According to PBEsol, TiAl3 (space group I4/mmm) (D022 structure) has a lattice constant a of 3.817 Å and a length of lattice vector c of 8.558 Å.
At the r2SCAN+rVV10 level, rock-salt MgO:(B,N) with 2 B_Mg and 2 N_O in 16 formula units (lowest arrangement found, stress-free, space group Cc, pseudocubic axes a ≤ b ≤ c) (remark: not checked against measurements; the rock-salt cell is probably only metastable) shows a lattice constant a of 4.193 Å, a cell length b of 4.215 Å, a length of lattice vector c of 4.217 Å, a volume per formula unit of 18.63 Å3 and a largest deviation of α, β or γ from 90° of 0.7 deg.